formula & case & method & remark & binding energy (positive if bound) relative to interstitial H 5.5 Å into the ZnO (Fermi level at mid-gap of ZnO) [eV] & binding energy (positive if bound) relative to interstitial H 5.5 Å into the ZnO (Fermi level at the CBM of ZnO) [eV] \\
\hline
N on O's site with added H near the interface of amorphous Al2O3 on ZnO(11-20) & located in ZnO, interface 1 at a distance of 2.3 Å & HSE & one site in one model; not checked against measurements & 1.13 & 1.74 \\